First-principles data

With r2SCAN, we obtain for BaEuSn$_{2}$O$_{6}$ in Cmmm (remark: the magnetic order is undecided) a magnetic moment of 0.68 μB/atom.

With r2SCAN+rVV10, we obtain for double perovskite Sr$_{2}$CrSbO$_{6}$ in C2/m a magnetic moment of 0.00 μB/atom.

With r2SCAN, we obtain for Ta$_{4}$V$_{2}$N$_{3}$ in C2/m a magnetic moment of 0.00 μB/atom.

With PBE, we obtain for CoB in Pm$\bar{3}$m a magnetic moment of 0.00 μB/atom.

Calculations on NiMnO3 in Im-3 with r2SCAN yield a magnetic moment of 0.50 μB/atom. In the lab, NiMnO3 (R-3) shows a saturation moment per atom of 0.152 μB (0 K).

Calculations on Cs$_{2}$WO$_{4}$ in R3m with HSE06 yield a magnetic moment of 0.00 μB/atom.

Calculations on Gd$_{2}$Cu$_{7}$ in Cmcm with PBE yield a magnetic moment of 0.00 μB/atom.

With r2SCAN0, we obtain for BeSiO$_{3}$ in Ama2 a magnetic moment of 0.00 μB/atom.